Calculated properties

GGA-PBE predicts that Ga2Al4AsPSb4 in P3m1 (-1.6% biaxial strain in the (0001) plane) (remark: doubtful: the gap is so narrow that the bands may be crossed or inverted) has a calculated energy gap of 0.12 eV.
PET-MAD-S 1.6 (machine-learned potential) predicts that CsTlTiCl6 (cesium thallium titanium chloride) in No. 156 has a stiffness matrix element C44 of 3.55 GPa, a polycrystalline Poisson's ratio ν (Hill average) of 0.268, an aggregate compressional wave velocity VP of 2.288 km s⁻¹, a polycrystalline shear wave velocity of 1.288 km s⁻¹ and an elastic-constant Debye temperature TD of 139.2 K.
GGA-PBEsol gives MnZrO3 (manganese zirconium oxide) in No. 148 (on the lattice of MnTiO3) (remark: doubtful) a conduction-band effective mass of 1.63 mₑ.
r2SCAN meta-GGA predicts that ordered AlSb0.75P0.25 in No. 215 has an average volume per atom of 27.0 A^3/atom.
GGA-PBE predicts that intermetallic NbW5 in No. 65 (at 6 GPa) has an average DOS within approximately ±0.2 eV of the Fermi level of 0.409 states/eV per atom.
MACE-MPA-0 (machine-learned potential) gives NbMoCN in No. 156 an isotropic shear modulus μ (Hill approximation) of 127.7 GPa, an E_Hill of 339.4 GPa, a stiffness matrix element C11 of 486.8 GPa, a stiffness matrix element C12 of 229.5 GPa, a stiffness matrix element C13 of 242.7 GPa and a stiffness matrix element C33 of 582.6 GPa.
GGA-PBEsol gives SrLa2Sn3O9 (strontium lanthanum tin oxide) in No. 164 (at 10 GPa) a calculated energy gap of 0.00 eV.
WC predicts that ScInYGaN4 in P2/m (+1.6% uniaxial strain along [100]) has a calculated minimum direct energy gap of 0.205 eV.